{"compound": "AlBe2AgTe4", "space_group": "No. 82", "system": "bands: hse06, direction: fastest, kelvin: 300, field: 100, length: 50", "method": "ensemble Monte Carlo (on r²SCAN's valleys corrected by HSE06)", "peak electron drift velocity [10⁷ cm/s]": 0.92, "field strength at which the electron drift velocity rises to 90% of its maximum [kV/cm]": 35, "electron velocity roll-off from the peak field E_p to 2E_p [%]": 9, "electron drift velocity v_d at E = 100 kV/cm [10⁷ cm/s]": 0.87, "mean electron energy ⟨E⟩ (F = 100 kV/cm) [eV]": 0.155, "mean electron velocity over the first 50 nm of travel (E = 100 kV/cm) [10⁷ cm/s]": 0.99}
{"compound": "Mn2FeB4", "space_group": "Immm", "method": "r²SCAN", "E_form [eV atom⁻¹]": -0.28}
{"compound": "TaC", "space_group": "P63/mmc", "method": "PBEsol", "incompressibility [GPa]": 335, "experimental value": "TaC (rock salt, Fm-3m): bulk modulus = 283 GPa (single crystal, from measured single-crystal elastic constants)"}
{"compound": "Cr3VSiB4", "space_group": "No. 44", "system": "spin-orbit: if heavy", "method": "phonons alone in r²SCAN, at 300 K", "ρ_ph(300 K) from r2SCAN with any SOC correction [uOhm cm]": 29.56, "r2SCAN electron mean free path at room temperature, including any spin-orbit correction [nm]": 6.7}
{"compound": "MoB2Te4", "space_group": "P-6m2", "system": "temperature: 300", "method": "r²SCAN+rVV10", "κ_L along the highest-κ direction at room temperature (r2SCAN, BTE) [W/(m K)]": 52.96, "average lattice thermal conductivity κ_L at room temperature without isotope scattering (Boltzmann transport equation, r2SCAN) [W/(m K)]": 46.81, "four-phonon contribution to the total scattering rate of heat-carrying phonons at room temperature (BTE, r2SCAN) [%]": 4.0, "thermal-conductivity-weighted median phonon mean free path at room temperature from r2SCAN BTE calculations [nm]": 151.5, "a-axis lattice thermal conductivity at room temperature (r2SCAN, phonon BTE) [W/(m K)]": 52.96, "component of the lattice thermal conductivity tensor along b at room temperature (DFT-r2SCAN, BTE) [W/(m K)]": 52.96}
{"compound": "GaLaC3", "space_group": "No. 191", "method": "r²SCAN", "density [g cm⁻³]": 5.44, "energy above the convex hull of competing phases [meV atom⁻¹]": -19, "cohesive energy [eV atom⁻¹]": 6.30, "N(E_F) [per eV per atom]": 0.18}
{"compound": "ScBe2SbO6", "space_group": "No. 148", "method": "r²SCAN, at 300 K with vibrations", "r2SCAN volume at room temperature including vibrational effects [Å³/atom]": 10.06}
{"compound": "Zr4MgN6", "space_group": "No. 12", "method": "PBEsol", "density [g cm⁻³]": 5.65, "energy above the convex hull of competing phases [meV atom⁻¹]": 43}
{"compound": "AuIr9Zr10Ge2Sb8", "space_group": "No. 8", "system": "(101) face", "method": "r²SCAN+rVV10", "remark": "may be polar", "specific surface energy [J/m2]": 2.02}
{"compound": "MgGe3Se6", "space_group": "R3", "method": "r²SCAN+rVV10", "modulus of rigidity [GPa]": 20, "Young's modulus [GPa]": 49}
{"compound": "BeAl2Se4", "space_group": "I-4", "method": "r²SCAN", "electronic contribution to the dielectric constant from r2SCAN": 5.59}
{"compound": "calcium pyroniobate", "space_group": "No. 33", "method": "r²SCAN", "ε_∞": 4.68, "min. optical phonon freq. (Γ point) [cm⁻¹]": 46, "frequency of the highest optical mode at the Γ point (LO–TO splitting included) [cm⁻¹]": 926, "average frequency of the IR-active modes [cm⁻¹]": 100}
{"compound": "Hf3O3N2", "space_group": "Cmcm", "system": "wavelength: 248, thickness: 2000, diameter: 50, bias: 3, gap: HSE06, bands: semilocal", "method": "AMSET (on r²SCAN's bands)", "electron mobility in the photodiode [cm²/Vs]": 40.7, "μ_p in the photodiode [cm²/Vs]": 41.7}
{"compound": "PbZr3", "space_group": "No. 221", "method": "r²SCAN+rVV10", "E_form [eV atom⁻¹]": -0.24}
{"compound": "V5TaC3", "space_group": "No. 12", "method": "r²SCAN", "atomic volume [Å³/atom]": 11.6}
{"compound": "Mg2BeSiB2C2", "space_group": "P3m1", "method": "r²SCAN", "atomic volume [Å³/atom]": 9.6}
{"compound": "Sr2Bi2ZnTi3O12", "space_group": "Cm", "method": "r²SCAN", "modulus of rigidity [GPa]": 36, "Young's modulus [GPa]": 92}
{"compound": "RuTiTe", "space_group": "No. 216", "method": "DD-RSH-CAM with spin-orbit coupling", "calculated E_g [eV]": 1.48}
{"compound": "Mg4VO5", "space_group": "P-3m1", "method": "r²SCAN+U", "density [g cm⁻³]": 4.01, "energy above the convex hull of competing phases [meV atom⁻¹]": 2}
{"compound": "Re4Mo3Al4NaO27", "space_group": "No. 26", "system": "(010) face", "method": "r²SCAN", "specific surface energy [J/m2]": 0.99}
{"compound": "AlLaLiSbO6", "space_group": "No. 149", "system": "temperature: 300, grain: 20", "method": "r²SCAN", "κ_L along the highest-κ direction at room temperature (r2SCAN, BTE) [W/(m K)]": 4.46, "average lattice thermal conductivity κ_L at room temperature without isotope scattering (Boltzmann transport equation, r2SCAN) [W/(m K)]": 4.09, "four-phonon contribution to the total scattering rate of heat-carrying phonons at room temperature (BTE, r2SCAN) [%]": 9.3, "thermal-conductivity-weighted median phonon mean free path at room temperature from r2SCAN BTE calculations [nm]": 11.9, "a-axis lattice thermal conductivity at room temperature (r2SCAN, phonon BTE) [W/(m K)]": 3.88, "component of the lattice thermal conductivity tensor along b at room temperature (DFT-r2SCAN, BTE) [W/(m K)]": 3.88}
{"compound": "Sc2Mg5O8", "space_group": "No. 139", "system": "temperature: 300", "method": "r²SCAN", "κ_L along the highest-κ direction at room temperature (r2SCAN, BTE) [W/(m K)]": 10.84, "average lattice thermal conductivity κ_L at room temperature without isotope scattering (Boltzmann transport equation, r2SCAN) [W/(m K)]": 10.71, "four-phonon contribution to the total scattering rate of heat-carrying phonons at room temperature (BTE, r2SCAN) [%]": 7.0, "thermal-conductivity-weighted median phonon mean free path at room temperature from r2SCAN BTE calculations [nm]": 43.4, "a-axis lattice thermal conductivity at room temperature (r2SCAN, phonon BTE) [W/(m K)]": 10.84, "component of the lattice thermal conductivity tensor along b at room temperature (DFT-r2SCAN, BTE) [W/(m K)]": 10.84}
{"compound": "Ta10Ga5GeC2", "space_group": "Amm2", "system": "(031) surface", "method": "r²SCAN", "specific surface energy [J/m2]": 2.41}
{"compound": "In3GaSe3", "space_group": "Pnnm", "method": "r²SCAN", "modulus of rigidity [GPa]": 17, "Young's modulus [GPa]": 43}